Simulation summary

intermetallic Mg5Hf3 (No. 123) / r2SCAN / maximum ρλ over the transport axes 19.5 ×10⁻¹⁶ Ω m²
manganese iron boride (MnFeB2) (No. 31) / r2SCAN / maximum ρλ over the transport axes 17.8 ×10⁻¹⁶ Ω m² / transport spin polarization 1 %
intermetallic Ca2AgZn3 (No. 69) / r2SCAN / maximum ρλ over the transport axes 16.3 ×10⁻¹⁶ Ω m²
magnesium iron phosphide (MgFe3P2) (No. 12) / r2SCAN / maximum ρλ over the transport axes 69.3 ×10⁻¹⁶ Ω m² / transport spin polarization -15 %
calcium scandium bismuth phosphide (Ca2Sc2Bi2P) (No. 139) / r2SCAN+rVV10 / maximum ρλ over the transport axes 172 ×10⁻¹⁶ Ω m²
Sc4PtGeO (No. 63) / r2SCAN / maximum ρλ over the transport axes 147 ×10⁻¹⁶ Ω m²
intermetallic VFePd4 (No. 47) / r2SCAN / maximum ρλ over the transport axes 26.6 ×10⁻¹⁶ Ω m² / transport spin polarization 16 %
tantalum tungsten aluminum carbide (Ta4W2Al3C3) (No. 15) / r2SCAN / maximum ρλ over the transport axes 45.7 ×10⁻¹⁶ Ω m²